Simulation summary

Compound & Space group & System & Theory & Remark & Result \\
\hline
FeRh6Al3 & No. 11 & (001) face & DFT-r2SCAN & - & vacuum work function 4.48 eV \\
Ti3NiZn2 & No. 123 & - & DFT-r2SCAN & - & calculated density 6.23 g/cm3; decomposition energy (negative if stable) 40 meV per atom; energy of cohesion 3.88 eV atom⁻¹; DOS at the Fermi level 0.43 per eV per atom \\
orthorhombic CaTiO3 & Pnma & (100) surface & r2SCAN+rVV10 & about 0.3 eV less on a face of like energy & χ (semilocal DFT) 4.04 eV; ionization potential (semilocal DFT) 6.88 eV \\
Rb2NaMoCl6 & Fm-3m & (111) surface & r2SCAN+U+rVV10 & - & ionization potential 5.07 eV \\
K2Mg3SiP4 & No. 21 & - & DFT-HSE06 & - & calculated Eg (direct) 2.46 eV; calculated density 2.06 g/cm3; decomposition energy (negative if stable) 30 meV per atom \\
SnGe2Si & No. 122 & - & DFT-HSE06 & - & calculated band gap 0.96 eV \\
Ni3Ga & No. 221 & - & OFR2 & - & calculated density 9.27 g/cm3; DOS at the Fermi level 0.65 per eV per atom \\
LaNi2Ga5 & Immm & (103) surface & RPBE & on (103), next to Ni & dissociative adsorption barrier of gas-phase H2 (RPBE) 0.18 eV; activation barrier Ea for H2(ads) dissociation calculated with the RPBE functional 0.31 eV; ETS for H2 dissociation in RPBE 0.18 eV \\
Sr4Ca11VO16 & I4/mmm & (112) surface & DFT-r2SCAN & - & surface energy γ 1.32 J m⁻² \\
TbAg4Cd & No. 216 & - & DFT-r2SCAN & - & average volume per atom 19.9 Å3/atom \\
MgHfO3 & No. 148 & (0001) face, slab: large & the study of adsorption in HSE06+D4 (starting from r2SCAN's structures) & - & HSE06+D4 adsorption energy of fluorine 2.056 eV \\
HfTi3 & No. 194 & - & a learned potential, on slabs that it relaxed and DFT didn't & - & area-weighted surface energy of the Wulff shape (MLIP-relaxed slabs, no DFT relaxation) 2.25 J m⁻²; relative area of the predominant {hkl} family on the equilibrium crystal shape (ECS), from MLIP-optimized slabs without DFT reoptimization 35.7 %; equilibrium crystal shape (ECS) flatness (slabs relaxed by ML potential, not DFT) 1; Wulff shape elongation (MLIP-relaxed slabs, no DFT relaxation) 1.03; Wulff shape sphericity (MLIP-relaxed slabs, no DFT relaxation) 0.98 \\